Calculations on Y2InSe [R-3m] with r2SCAN+SOC yield a volume of 27 Å³/atom. With optPBE-vdW, we obtain for CdMgSe2 [Pc, monoclinic] a formation energy from the elements of -0.9 eV per atom. Calculations on SrC2 [C2/m] (on the lattice of CaC2) with HSE06 hybrid DFT yield a calculated band gap Eg of 3.1 eV. With r2SCAN+rVV10, we obtain for BaNi2O8Sr5 [C2, monoclinic] a formation energy from the elements of -2.5 eV per atom. With HSE12+SOC, we obtain for CaGa2SiZn [Imm2, orthorhombic] a density of states within about 0.2 eV of the Fermi energy of 0.187 states/eV per atom. Experimentally, Mn2P (P-62m) has a density of 6.33 g/cm³. With r2SCAN meta-GGA, we obtain for dimanganese phosphide [P4/nmm, tetragonal] (remark: not the ground state) a volumetric mass density of 6.315 g cm⁻³, an average nearest-neighbor distance of 2.337 Å, a unit-cell edge length a of 3.484 Å, a unit cell dimension c of 6.101 Å and an average P-site bond length (9 nearest neighbors) of 2.430 Å. With DFT (PBEsol), we obtain for C4HfNbTi2 [P4mm, tetragonal] a density of states within about 0.2 eV of the Fermi energy of 0.248 states/eV per atom, a polycrystalline shear modulus in the Voigt-Reuss-Hill approximation of 202.5 GPa, an E_Hill of 486.9 GPa, an elastic stiffness c11 of 534.1 GPa, an elastic stiffness c12 of 166.8 GPa and an elastic stiffness c13 of 113.5 GPa. Calculations on FrO4Rb2Ta [I-42m, tetragonal] (+1% (001) biaxial strain) with DFT (PBEsol) yield a volume of 24 Å³/atom. With HSE06 hybrid DFT, we obtain for Ta3Mn [Cmmm] a calculated band gap Eg of 0.0 eV. Calculations on AgC2K [P4/mmm, tetragonal] with HSE06 hybrid DFT yield a calculated band gap Eg of 3.4 eV. Calculations on Zn4Se2STe [Pm] with DFT (PBEsol) yield a compression modulus of 62 GPa. With rVV10, we obtain for ClFILa [R3m, rhombohedral] (+1.5% (0001) biaxial strain, out-of-plane dimension fixed) a lowest q = 0 optical phonon frequency ν_opt (minus sign if imaginary) of 74.26 cm-1. With HISS, we obtain for Be4ZnCdSe6 [P1] a directionally averaged hole effective mass (harmonic mean) of 0.409 mₑ, a polycrystalline shear modulus in the Voigt-Reuss-Hill approximation of 42.84 GPa, an E_Hill of 107.8 GPa, a maximum zone-centre vibrational frequency of the computational cell of 533.1 cm-1, a formation energy referenced to the Cc phases of Be2ZnSe3 and Be2CdSe3 of 5.203 meV per atom and an isotropic Poisson ratio (VRH) of 0.259. Calculations on CoCuPt2 [P4/mmm, tetragonal] with DFT-LDA (remark: doubtful: it includes the strain energy of another functional's geometry) yield a formation energy from the elements of -0.1 eV per atom. Calculations on CdGaSSb [R3m, rhombohedral] with DFT (PBEsol) (remark: doubtful: the gap is so narrow that the bands may be crossed or inverted) yield a calculated direct gap Eg,dir of 0.060 eV. In experiments on unstrained BeTe (F-43m), the smallest direct gap is 4.1 eV (298 K). With DD-RSH-CAM, we obtain for wurtzite BeTe [P63mc] (-0.75% biaxial strain in the (11-20) plane) a calculated direct gap Eg,dir of 3.625 eV. With r2SCAN meta-GGA, we obtain for Tl2ZrCl4Br2 [C2/m] a calculated band gap Eg of 3.4 eV. Calculations on MgPb2S3 [P3m1, trigonal] with r2SCAN meta-GGA (remark: without LO-TO splitting) yield a highest Γ-point phonon frequency of 370 cm-1. Calculations on CaSiZn [I4_1md, tetragonal] with DFT-LDA yield a density of states within about 0.2 eV of the Fermi energy of 0.470 states/eV per atom. With r2SCAN meta-GGA, we obtain for AlCuTi [Imma, orthorhombic] a net magnetization of 0.4 μ_B/atom. Calculations on RhAl3 [C2/c] with r2SCAN meta-GGA yield an average Rh-site bond length (12 nearest neighbors) of 2.719 Å. Calculations on Ag2HfZr3 [P4mm, tetragonal] with PET-OMAD-S (machine-learned potential) yield a polycrystalline shear modulus in the Voigt-Reuss-Hill approximation of 34.79 GPa, an E_Hill of 93.70 GPa, an elastic stiffness c11 of 140.8 GPa, an elastic stiffness c12 of 61.19 GPa, an elastic stiffness c13 of 97.93 GPa and an elastic stiffness c33 of 129.1 GPa. Calculations on yttrium fluorosulfide [Pnma, orthorhombic] with DFT-LDA (remark: doubtful: it includes the strain energy of another functional's geometry) yield a formation energy from the elements of -3.2 eV per atom. With HSE06 hybrid DFT, we obtain for As3B7P2Sb2 [R3m, rhombohedral] a calculated band gap Eg of 1.0 eV.